Simulation summary

| Crystal | Space group | Case | Method | Remark | Result | measured |
|---|---|---|---|---|---|---|
| cubic BaFeO3 | Pm-3m | +2.4% uniaxial strain along [111], other dimensions held | SCAN | - | density of states N(E) averaged over approximately E_F ± 0.2 eV 0.140 states/eV per atom; spin polarization P close to the Fermi level 66.46 %; maximum local spin moment 3.474 μB | - |
| Sn3S4Te2 | P-3m1, No. 164 | lattice fixed to that of Ti3S4Te2 | r2SCAN+rVV10 | - | density of states N(E) averaged over approximately E_F ± 0.2 eV 0.371 states/eV per atom | - |
| MgScAg2 | P4/mmm, No. 123 | - | PBEsol | - | density of states N(E) averaged over approximately E_F ± 0.2 eV 0.583 states/eV per atom; mean carrier speed at the Fermi energy 5.681 10⁵ m/s; Voigt–Reuss–Hill shear modulus 30.53 GPa; Hill-averaged Young's modulus 81.03 GPa; elastic stiffness constant C11 94.82 GPa; elastic stiffness constant C12 67.79 GPa | - |
| Sc5Sb4Te | I4/m, No. 87 | - | LDA | - | density of states N(E) averaged over approximately E_F ± 0.2 eV 0.298 states/eV per atom | - |
| ReRu3Co2 | Amm2 | - | r2SCAN | - | density of states N(E) averaged over approximately E_F ± 0.2 eV 0.956 states/eV per atom | - |
| AgCu3Al3 | I4mm, No. 107 | - | BLYP | - | density of states N(E) averaged over approximately E_F ± 0.2 eV 0.213 states/eV per atom | - |
| FeCo4Ni2Pd | Pm | - | PBEsol | - | density of states N(E) averaged over approximately E_F ± 0.2 eV 1.034 states/eV per atom; spin polarization P close to the Fermi level -70.31 %; maximum local spin moment 2.606 μB | - |
| C15 HfW2 | - | lattice fixed to that of TaW2 | r2SCAN | - | density of states N(E) averaged over approximately E_F ± 0.2 eV 0.368 states/eV per atom; Voigt–Reuss–Hill shear modulus 113.8 GPa; Hill-averaged Young's modulus 300.9 GPa; elastic stiffness constant C11 412.1 GPa; elastic stiffness constant C12 216.3 GPa; elastic stiffness constant C44 125.9 GPa | - |
| ScInCS | P2/m, No. 10 | +1.5% uniaxial strain parallel to [001] | HSE06 | - | density of states N(E) averaged over approximately E_F ± 0.2 eV 0.081 states/eV per atom | - |
| LaRuZn | P-62m, No. 189 | - | PBEsol | - | density of states N(E) averaged over approximately E_F ± 0.2 eV 0.567 states/eV per atom | - |
| D022 VAl3 | - | - | HSE06 | - | density of states N(E) averaged over approximately E_F ± 0.2 eV 0.116 states/eV per atom | - |
| MnTe2 | Pnnm, No. 58 | - | PBEsol | - | density of states N(E) averaged over approximately E_F ± 0.2 eV 0.361 states/eV per atom; maximum local spin moment 1.516 μB | MnTe2 (pyrite, Pa-3): ordered moment 5 μB (for Mn) |
| B2Al2NP3 | P3m1, No. 156 | -1% uniaxial strain parallel to [11-20] | PBEsol | - | density of states N(E) averaged over approximately E_F ± 0.2 eV 0.152 states/eV per atom; total energy per atom referenced to zero strain 0.973 meV/atom; σ_uniaxial (tensile > 0) -2.304 GPa | - |
| ZrNbV2Ge2 | P4mm, No. 99 | - | LDA | - | density of states N(E) averaged over approximately E_F ± 0.2 eV 0.471 states/eV per atom | - |
| Cu3AsS4 | P-43m, No. 215 | -1% biaxial strain parallel to (111) | BEEF-vdW | - | density of states N(E) averaged over approximately E_F ± 0.2 eV 0.396 states/eV per atom; total energy per atom referenced to zero strain 1.527 meV/atom; average in-plane stress (tensile positive) -1.236 GPa | - |
| Ti4N | Cmce | on the lattice of Zr4N | r2SCAN | - | density of states N(E) averaged over approximately E_F ± 0.2 eV 0.773 states/eV per atom | - |
| Nb3Ni2 | P63/mmc, No. 194 | +3.38% [11-20]/[0001] shear strain | PBEsol | - | density of states N(E) averaged over approximately E_F ± 0.2 eV 1.266 states/eV per atom; total energy per atom referenced to zero strain 4.254 meV/atom; shearing stress 2.447 GPa | - |
| Ce2Ir3PdSi4 | P-4m2, No. 115 | pressurized to 2.5 GPa | PBEsol | doubtful: the average over energy may be far from the value at the Fermi level itself, and can even change the other way | density of states N(E) averaged over approximately E_F ± 0.2 eV 1.014 states/eV per atom | - |
| WRu3 | Imm2, No. 44 | - | mBEEF | - | density of states N(E) averaged over approximately E_F ± 0.2 eV 0.765 states/eV per atom; mean carrier speed at the Fermi energy 5.052 10⁵ m/s | - |
| TaTiMo5Pd | Immm, No. 71 | - | WC | - | density of states N(E) averaged over approximately E_F ± 0.2 eV 0.991 states/eV per atom | - |
| Ti4RuRh | P4/mmm | on the lattice of Zr4RuRh | MS-B86bl | - | density of states N(E) averaged over approximately E_F ± 0.2 eV 1.119 states/eV per atom | - |
| Hf5TaSiC3 | P3m1, No. 156 | - | LDA | - | density of states N(E) averaged over approximately E_F ± 0.2 eV 0.483 states/eV per atom | - |
| TiIrGa5 | P4/mmm, No. 123 | - | r2SCAN | - | density of states N(E) averaged over approximately E_F ± 0.2 eV 0.428 states/eV per atom | - |
| Tl4CsH5 | R-3m | - | LDA | - | density of states N(E) averaged over approximately E_F ± 0.2 eV 0.148 states/eV per atom | - |
| MnPd5Si | P4/mmm | - | PBEsol | - | density of states N(E) averaged over approximately E_F ± 0.2 eV 0.359 states/eV per atom; spin polarization P close to the Fermi level 21.45 %; Voigt–Reuss–Hill shear modulus 70.78 GPa; Hill-averaged Young's modulus 187.9 GPa; elastic stiffness constant C11 251.4 GPa; elastic stiffness constant C12 151.8 GPa | - |
| CaCu6Ge2 | P4/mmm | - | PBEsol | - | density of states N(E) averaged over approximately E_F ± 0.2 eV 0.286 states/eV per atom | - |
| NiAgCuAl | Pmmm | +3% biaxial strain in the (001) plane, other dimensions held | mBEEF | - | density of states N(E) averaged over approximately E_F ± 0.2 eV 0.424 states/eV per atom; mean carrier speed at the Fermi energy 5.989 10⁵ m/s; total energy per atom referenced to zero strain 22.05 meV/atom; average in-plane stress (tensile positive) 8.597 GPa | - |
| Pd7Li3 | C2/m, No. 12 | lattice fixed to that of Ni7Li3 | LDA | doubtful: a control may not isolate what it is meant to, or may not be quite as described | density of states N(E) averaged over approximately E_F ± 0.2 eV 0.625 states/eV per atom | - |
| ZnPd2In | P4/mmm | - | LDA | - | density of states N(E) averaged over approximately E_F ± 0.2 eV 0.407 states/eV per atom; mean carrier speed at the Fermi energy 7.028 10⁵ m/s; ΔE relative to Fm-3m -7.49 meV/atom | - |
| BeSnSi2As4 | I-4 | - | r2SCAN | - | density of states N(E) averaged over approximately E_F ± 0.2 eV 0.511 states/eV per atom | - |
| Sc3Rh2Pt | P4/mmm | - | MS-PBEl | doubtful | density of states N(E) averaged over approximately E_F ± 0.2 eV 0.420 states/eV per atom | - |
| Ti7Mn2 | C2/m | -0.8% biaxial strain in the (001) plane | r2SCAN | - | density of states N(E) averaged over approximately E_F ± 0.2 eV 0.905 states/eV per atom; total energy per atom referenced to zero strain 1.796 meV/atom; average in-plane stress (tensile positive) -2.197 GPa | - |